Calculations on Hf1 Sb4 Sr1 Zn4 [#10] with DFT (PBEsol) yield a mean distance from Zn to its 6 nearest neighbours of 2.795 Å. With PBE+D3(BJ), we obtain for ordered H₂Mg₀.₅Zn₀.₅O₂ [#12] a mean distance from Zn to its 6 nearest neighbours of 2.132 Å and a mean distance from Mg to its 6 nearest neighbours of 2.097 Å.